## monoclinic Li<sub>2</sub>PbBr<sub>4</sub> [No. 12]
DFT (r2SCAN) results
theoretical smallest direct gap: 3.826 eV

## tetragonal MgTaAu<sub>2</sub> [No. 123]
SevenNet-l3i5 (machine-learned potential) results
remark: without LO-TO splitting
highest zone-center phonon frequency: 217 cm-1

## rhombohedral SrCu<sub>2</sub>Ge [No. 166], on the lattice of SrCu2Sn
DFT (r2SCAN) results
resistivity times mean free path, ρλ (in the basal plane): 18.71 10⁻¹⁶ Ω m²
resistivity times mean free path, ρλ (along c): 44.23 10⁻¹⁶ Ω m²

## triclinic ordered Zr<sub>0.5</sub>Ti<sub>0.5</sub>VO<sub>4</sub> [No. 1]
DFT-PBEsol results
volume: 10.4 Å³/atom

## KAgH3 [I4/mmm]
RPA@r²SCAN results
remark: doubtful: it includes the strain energy of another functional's geometry
formation energy: 0.08 eV/atom

## Al2SeS [Cm]
LMBJ results
hole mass (harmonic mean over directions): 0.607 m_e

## orthorhombic SrZnNiSi<sub>2</sub>N [No. 22]
vdW-DF3-opt1 results
volume: 15.4 Å³/atom

## Cs2Rb6TeSe3 [Fmm2]
hybrid DFT (HSE06) results
highest zone-centre vibration of the computed cell: 100.2 cm⁻¹
energy of mixing from CsRb3Te2 and CsRb3Se2 in the P-4m2 structure: 4.864 meV/atom